Computed values

When Y on Al's site next to a vacancy of O in alpha-Al2O3 (R-3c) is calculated with HSE06, the M_tot (q = +2) is 0 μ_B, the M_tot (q = +1) is 1 μ_B, the M_tot (q = 0) is 0 μ_B and the M_tot (q = -1) is 1 μ_B.